{"formula": "Ga1 Pt1 Si2", "sg": "#164", "xc": "r2SCAN", "energy above competing phases [meV/atom]": 31}
{"formula": "Fe2 Ni6 O9", "sg": "#162", "case": "couplings: orders-hse06, transition: Néel, kelvin: 300", "xc": "HSE06 fit to orders, Monte Carlo", "remark": "classical, and 522 K with the quantum factor", "Néel temperature by the fit to orders in HSE06 [K]": 295}